1. tetragonal Ga3Ag4ZnSr2 [P-4m2], on the lattice of Sr2MgAg4Ga3: r2SCAN density of states N(E) averaged over approximately EF ± 0.2 eV 0.510 states/eV per atom
2. orthorhombic Sr4O2TeSe [Amm2]: PBEsol computed band gap 1.5 eV
3. orthorhombic Ir2MnTa [Pmmm]: PET-OMat-S (machine-learned potential) (remark: not the ground state) volume per atom 15 Å3/atom
4. SnPb9Si2 [P-4m2]: PET-OMAD-S (machine-learned potential) formation enthalpy 0.3 eV atom⁻¹
5. rock salt calcia, -1.2% uniaxial strain along [110]: rigid-ion Morse (force field) total energy per atom referenced to zero strain 0.866 meV per atom, uniaxial stress (tension positive) -1.695 GPa
6. trigonal Hg3PbSSe3 [P3m1]: TPSS computed band gap 0.2 eV
7. rhombohedral Al5N2PAs2 [R3m], R3m order with 20% unlike pairs: PBEsol volume per atom 17 Å3/atom
8. CuGa4AlTe8 [P-42m]: B3LYP computed minimum direct energy gap 1.209 eV